We ran PET-OMAD-S (machine-learned potential) on the V_Si^× defect (site 1 of 3) in ordered TiSi0.75Ge0.25 in P2/m, no. 10 (32-atom cell, chemical potentials of the pure elements) and found that its E_f is 2.15 eV.
When the Li_i^× defect in ordered Al0.25Ga0.75Sb in P-43m, no. 215 (32-atom cell, chemical potentials of the pure elements) is calculated with DFT (PBE) (remark: doubtful), the E_f is -0.05 eV.
When the H_i^× defect in zincblende cadmium oxide (O-rich environment, 32 atoms per supercell) is calculated with DFT (PBEsol) (remark: doubtful), the E_f is -0.50 eV.
When the Se_S^× defect in ordered ZnS0.5Se0.5 in P-4m2, no. 115 (32-atom cell, chemical potentials of the pure elements) is calculated with SevenNet-0 (machine-learned potential), the E_f is 0.17 eV.
We ran PET-MAD-S 1.6 (machine-learned potential) on a neutral Nb vacancy in NbMoS4 in Pmma (24-atom cell, from the pure elements) (remark: doubtful: it includes the strain energy of another functional's geometry) and found that its E_f is 6.99 eV.
We ran DFT (PBEsol) on the V_B^× defect in YB2C2 in P4/mbm, no. 127 (40-atom cell, chemical potentials of the pure elements) and found that its E_f is 3.07 eV.
When the H_i^× defect in potassium hexafluoroplatinate(IV) in P-3, no. 147 (27-atom cell, chemical potentials of the pure elements) is calculated with SevenNet-l3i5 (machine-learned potential), the E_f is -0.45 eV.
We ran DFT (LDA) on a neutral C vacancy in Ta2W2CN3 in Cmm2 (32-atom cell, from the pure elements) and found that its E_f is 2.95 eV.